Calculated properties

We ran HSE06 on r2SCAN geometries on GaAs (F-43m) with Zr on 6.25% of the Ga sites (1.4×10²¹ cm⁻³) (periodic array of neutral dopants, at the undoped r2SCAN lattice, no spin-orbit coupling) (remark: not checked against measurements) and found that its mean energy of the second-lowest majority-spin Zr d level in the conduction band above the valence band edge is 2.66 eV, its minimum energy of the second-lowest majority-spin Zr d band within the conduction band, measured from the valence-band edge is 2.64 eV, its top of the second-lowest majority-spin Zr d-derived conduction-band level, measured from the valence band maximum is 2.71 eV, its occupation of the second-lowest majority-spin Zr d level in the CB is 0.0 % and its share on Zr of the second-lowest majority-spin Zr d level in the conduction band is 33 %. When a sulfur substitutional on oxygen adjacent to a barium substitutional on hafnium in monoclinic HfO2 (charge +1, spin 1/2, on the O site with 3 Hf at a mean 2.08 Å, about C1 symmetry, nucleus: Hf with 7 O at 2.09 to 2.27 Å and 1 S at 2.54 Å, 2.54 Å from the atom with the most spin) is calculated with r2SCAN on HSE06 geometries (remark: this charge is never the stable one; the isotropic part lacks core polarization), the ¹⁷⁷Hf Fermi contact hyperfine interaction is -7.11 MHz and the ¹⁷⁷Hf dipolar HFC A_dip (A∥ = A_iso + 2A_dip) is 0.30 MHz. We ran ωB97X-D3(BJ) on the pre-reactive complex for gas-phase ligand exchange between CoCl2 and SiH2Cl2 to form CoHCl and SiHCl3 (2S + 1 = 4) and found that its d(Co–Cl) for the bond broken by the reaction is 2.16 Å, its Mayer bond order of the Co–Cl bond broken in the reaction is 0.92, its d(Si–H) for the bond broken by the reaction is 1.47 Å, its Mayer bond order of the Si–H bond broken in the reaction is 0.95, its Co–H distance (bond formed in the reaction) is 3.75 Å and its Co-H Mayer bond order (bond formed by the reaction) is 0.00. When an In atom (bonded to 5 O; 2.53 Å from the defect) at interstitial H (charge +1; as a hydroxyl; nearest metals In at 2.5 Å, In at 2.6 Å, Ga at 2.9 Å, In at 3.2 Å and In at 3.5 Å) in low-density amorphous InGaZnO4 (5.53 g/cm³) is calculated with LAK on r2SCAN geometries (remark: such values missed their lab check, which had only other elements; a learned potential made the glass), the ¹¹⁵In nuclear quadrupole coupling constant (C_Q) is 331 MHz. When a C atom (bonded to 2 H and 2 C; C-C 1.51 to 1.52 Å) of intact adsorbed BuNH2 on clean W(110) (surface coverage 0.88 nm⁻²) is calculated with r2SCAN+rVV10, the minimum C–H bond length is 1.10 Å, the d_max(C–H) is 1.11 Å and the height above the topmost non-hydrogen atom of the adsorbate-free surface is 3.3 Å. We ran r2SCAN+rVV10//rev-vdW-DF2 on Al(CH3)3 on EtCp-precovered (3.0 nm⁻²) Al/Ni-terminated NiAl(110) (cell cross-section 1.64 nm^2) (remark: the same calculation in rev-vdW-DF2 missed its lab check on clean surfaces; it may split as it lands; the clean surface's cell may differ in width; it binds differently on the clean surface) and found that its ΔΔE_ads vs. clean surface (positive = weaker binding) is 0.12 eV. When the etch step (*Ge)2Ge(OH)2 + H2O(g) + H2O(g) → (*Ge)Ge(OH)3 + *GeH + H2O(g) (H2O breaking the Ge-Ge back bond, with a second H2O as the proton's relay; once the site has reacted with 1 H2O) on Ge(100)-(2×1), with one H on each dimer atom (1.28 nm² cell) is calculated with transition-state theory on RPBE//r2SCAN+rVV10 (remark: r2SCAN+rVV10 missed its lab check on barriers), the log10 of the rate constant in s⁻¹ for passage from the adsorbed state through the TS at 25 °C is -25.3 and the log10 of the rate constant in s⁻¹ for passage from the adsorbed state through the TS at 250 °C is -9.4. We ran rev-vdW-DF2 on the reaction Zr(CH3)2Cp2(g) + 2/3 Si3H8(g) → ZrSi2(s) + CpH(g) + 7/2 C2H4(g) + 2/3 H2(g) (remark: this method missed its lab check, putting depositions too far uphill) and found that its ΔE_rxn (electronic) is 0.81 eV, its reaction free energy at 200 °C with each gas at 1 bar is -1.35 eV, its reaction free energy at 300 °C with each gas at 1 bar is -1.82 eV and its reaction free energy at 400 °C with each gas at 1 bar is -2.27 eV. We ran r2SCAN on r2SCAN+rVV10 geometries on one He atom in amorphous TiSi2O6 (at one cell's bottleneck, in a ring of 2 Ti, 4 Si and 6 O atoms, centred 2 Å from the nearest atom of the undisturbed glass, closest contact He to O 2.32 Å) (remark: not checked against measurements; a learned potential made the glass; counted from a lower form of the glass) and found that its migration barrier from the lowest-energy site to the highest saddle point on the most favorable path through the glass is 0.31 eV. We ran r2SCAN on HSE06 geometries on a chlorine substitutional on oxygen adjacent to a calcium substitutional on gallium in monoclinic Ga2O3 (charge +1, spin 1/2, on the O site with 3 Ga at a mean 1.91 Å and the Ga site with 6 O at a mean 2.00 Å, about C1 symmetry, nucleus: O with 2 Ga at 1.91 to 2.07 Å and 1 Ca at 2.36 Å, with the most spin) and found that its quadrupolar coupling constant χ of oxygen-17 is -11.5 MHz and its local spin population from Voronoi analysis is 0.738 electrons. We ran HSE06 on interstitial H near the interfaces of the HfO2/SiO2 stack on Si(110) (interface 1 (upper (110) face of Si, against SiO2), 3.4 Å deep in Si, 2 bonded Si neighbours when charged +1, 1 when charged -1) (remark: one site in one model; this method missed its lab check) and found that its A_iso(29Si) of the atom with the highest spin population, q = 0 is -82.8 MHz. We ran ωB97M-V/SMD//B3LYP-D4 with 12 explicit outer waters on the aqueous-phase deprotonation step [NbO(C2H3O2)(OH)2(H2O)2] → [NbO(C2H3O2)(OH)3(H2O)]⁻ + H⁺ (ligand, in any protonation state: acetate) (remark: this method missed its lab check; the method's mean absolute error on like measurements is 1.6 log units) and found that its pKa (25 °C) is 4.3 and its standard molar Gibbs energy of reaction at 25 °C is 24.5 kJ/mol. We ran r2SCAN on a Zn atom (bonded to 4 O; 2.97 Å from the defect) at an O vacancy (charge 0; the missing O was bonded to 3 In and 1 Zn; nearest metals Zn at 1.7 Å, In at 2.0 Å, In at 2.2 Å, In at 2.8 Å and Zn at 3.0 Å) in amorphous phase of In-Ga-Zn-O with 5:1:3 cation stoichiometry (remark: such values missed their lab check; a learned potential made the glass; it may ionize in a larger cell) and found that its C_Q(⁶⁷Zn) is -27.5 MHz and its EFG asymmetry parameter η is 0.84. We ran r2SCAN+rVV10 on a neutral Cd atom on Ga's site in clean GaSb (110) facet (periodic surface cell, 1.58 nm²) and found that its average Cd–host bond length in the topmost atomic layer is 2.77 Å, its bond length averaged over all bonds from a second-atomic-layer Cd atom to the host lattice is 2.81 Å, its mean Cd–host bond distance with Cd in the 3rd atomic layer is 2.75 Å, its average Cd bond length to host neighbours, 4th atomic layer is 2.75 Å and its d_avg of the Cd–host bonds with Cd in atomic layer 6 is 2.74 Å. When an O atom (bonded to 1 Ga and 2 Zn; 3.84 Å from the defect) at interstitial H (charge -1; as H on metal; nearest metals Zn at 1.7 Å, Zn at 1.8 Å, Zn at 2.8 Å, Zn at 3.3 Å and Zn at 3.4 Å) in amorphous ternary oxide containing gallium and zinc in a mole ratio of 1 to 5 is calculated with LAK on r2SCAN geometries (remark: such values missed their lab check; a learned potential made the glass; usually not the lowest form at this charge), the oxygen-17 quadrupolar coupling C_Q is 4.81 MHz. When Re_i diffusion in Ti2N (P4_2/mnm, no. 136) is calculated with optB86b-vdW on r2SCAN geometries (remark: not checked against measurements; a lower, disordered structure isn't counted), the migration energy along [001] is 0.14 eV, the Em (3D) is 0.65 eV and the highest saddle-point energy along the Re diffusion path relative to bulk Re is 5.91 eV. When H3PO4-assisted hydrolysis of the Si-O bond of Si(CH2SiH3)(OH)2-OSiH3 in water (cluster model of a low-k film or silane monolayer) (1 M etchant, 3 more waters treated explicitly, associative channel) is calculated with r2SCAN-D4/SMD//B3LYP-D4 (remark: this method missed its lab check; in ωB97M-V/SMD it lies below a neighboring minimum, so is no barrier from that side), the Gibbs energy change at 25 °C on going from the separated reactants to transition state 1 (Si-O formation accompanied by 3 H transfers) is 85.8 kJ/mol and the Gibbs free energy of TS2 (Si–O bond cleavage with H transfer) relative to the separated reactants at 25 °C is 79.4 kJ/mol. When an extra Sb atom in amorphous Ta40W35Si25 (relaxed from the largest voids, mean over sites) is calculated with r2SCAN (remark: not checked against measurements; a learned potential made the glass; an estimate, as the glass settled further at some sites), the incorporation energy with respect to bulk Sb is 1.84 eV. When an O atom (bonded to 4 In and 1 Zn; 3.06 Å from the defect) at interstitial H (charge -1; as H on metal; nearest metals In at 1.9 Å, In at 1.9 Å, In at 2.5 Å, In at 3.1 Å and In at 3.4 Å) in amorphous In-Zn oxide (In:Zn = 2:1) is calculated with r2SCAN (remark: such values missed their lab check; a learned potential made the glass; the structure isn't a minimum in HSE06; usually not the lowest form at this charge; includes a lasting rearrangement of the glass), the oxygen-17 quadrupolar coupling C_Q is -1.49 MHz and the EFG asymmetry parameter η is 0.43. We ran one-shot HSE06 on r2SCAN+rVV10 orbitals and geometries on a free-standing (001) slab of monoclinic (P21/c) Hf0.5Zr0.5O2 with 6 cation layers (2×1 cell with Hf and Zr in alternating planes, unpassivated surfaces, 2 Dy replacing Hf and 1 O vacancy per 53-Å² cell, dopants in cation layer 2 counted from the side with the lower vacuum level before doping) (remark: not checked against measurements) and found that its solution energy per Dy, taking up bixbyite Dy2O3 and giving off monoclinic HfO2 is 0.456 eV per Dy. We ran RPBE on r2SCAN geometries on an extra Ge atom in amorphous Ru72B28 (relaxed from the largest voids, mean over sites) (remark: not checked against measurements; a learned potential made the glass) and found that its incorporation energy with respect to bulk Ge is 0.32 eV. We ran r2SCAN on Bi impurity at the Σ9 (114)[1-10] symmetric tilt grain boundary in face-centered cubic Cu (1.08 nm² per solute atom) (remark: only its sign was checked against measurements) and found that its free-surface minus interface segregation energy per solute atom (Rice-Wang, negative = embrittling), with the most stable site on either fracture surface is -2.09 eV and its ΔW_sep per unit area with the solute on its preferred fracture surface, at the most stable site is -0.31 J m⁻². We ran r2SCAN on Ti-doped InAs (F-43m, 5.6×10²⁰ cm⁻³, 3.12% of In sites substituted) (uncharged dopants in a regular array, lattice held at its r2SCAN+rVV10 size and shape before doping, -42m symmetry at the dopant) (remark: not checked against measurements; another form is close in energy, and other methods may prefer it) and found that its calculated ΔEg from dopant-induced strain only is 0.017 eV. When an O atom (of a hydroxyl; neighbours Zn at 1.96 Å (which has 4 O), In at 2.21 Å (6 O), In at 2.39 Å (6 O); H at 1.009 Å; 1.01 Å from the defect) at interstitial H (charge +1; as a hydroxyl; nearest metals Zn at 2.4 Å, In at 2.6 Å, In at 2.7 Å, In at 2.8 Å and Zn at 2.8 Å) in amorphous In-Zn oxide (In:Zn = 5:1) (1 eV broadening, energy scale calibrated to ZnO's measured peak) is calculated with r2SCAN with a full core hole (remark: such values missed their lab check; a learned potential made the glass), the E_onset (O K-edge, σ = 0.25 Mb) is 533.27 eV, the O K-edge absorption centroid position in the 528–548 eV window is 539.32 eV and the position of the only O K-edge absorption peak is 538.9 eV.